First-principles data

Q: What does r2SCAN+U give for NdCoB5O10 (P2_1/c)?
A: The ΔE_f is -2.76 eV per atom.

Q: What does r2SCAN+rVV10 give for the indium hafnium sulfide InHf4S8 (R-3m)?
A: The ΔE_f is -1.64 eV per atom.

Task: estimate the r2SCAN+rVV10 result for PdCd8Sn7Sb8As8 (P1).
Answer: ΔE_f -0.07 eV per atom

Q: What does DFT (PBEsol) give for Zr2GeN (P6_3/mmc)?
A: The ΔE_f is -1.32 eV per atom.

Task: estimate the r2SCANh result for Nb3Sb2Te5 (I-43m).
Answer: ΔE_f -0.51 eV per atom

Q: What does optB86b-vdW give for the yttrium platinum selenide Y4PtSe3 (Cmcm)?
A: The ΔE_f is -1.71 eV per atom.

Q: What does r2SCAN meta-GGA give for lead aluminate (Ama2)?
A: The ΔE_f is -2.73 eV per atom.

Task: estimate the HSE06 hybrid DFT result for KHoW2O8 (C2/c).
Answer: ΔE_f -2.58 eV per atom

Task: estimate the r2SCAN meta-GGA result for Pd5SbSe (P4/mmm).
Answer: ΔE_f -0.29 eV per atom

Q: What does vdW-DF-cx give for Gd2Te5 (Cmcm)?
A: The ΔE_f is -1.13 eV per atom.

Q: What does r2SCAN meta-GGA give for intermetallic LiMgGa4 (P-3m1)?
A: The ΔE_f is -0.12 eV per atom.

Q: What does DFT (PBEsol) give for the titanium chromium carbide TiCrC2 (R-3m)?
A: The ΔE_f is -0.43 eV per atom.

Task: estimate the HSE06 hybrid DFT result for Ge2N3H (Cmc21).
Answer: ΔE_f -0.16 eV per atom

Q: What does r2SCAN+rVV10 give for intermetallic HfNiAl (P-62m)?
A: The ΔE_f is -0.67 eV per atom.

Task: estimate the r2SCAN+rVV10 result for the cerium zirconium oxide Ce5Zr3O16 (C222).
Answer: ΔE_f -3.74 eV per atom

Q: What does r2SCAN+rVV10 give for NaNb6Te6Se2 (P-3)?
A: The ΔE_f is -0.70 eV per atom.